DFT results

Task: estimate the r²SCAN result for an H atom (neighbours In at 1.70 Å (which has 3 O); nearest O at 2.77 and 2.80 Å) at interstitial H (charge -1; as H on metal; nearest metals In at 1.7 Å, Zn at 2.5 Å, Ga at 2.7 Å, Ga at 2.7 Å and Ga at 3.6 Å) in a-InGaZnO4 obtained at a quenching rate of 3 K ps⁻¹ (remark: such values missed their lab check, which had only other elements; a learned potential made the glass; usually not the lowest form at this charge; includes a lasting rearrangement of the glass).
Answer: ²H quadrupole coupling C_Q (eQV_zz/h) 0.069 MHz and quadrupolar asymmetry 0.02